Computed values

Li4NbNiO6 [No. 5] by r2SCAN+U -> calculated energy band gap 0.81 eV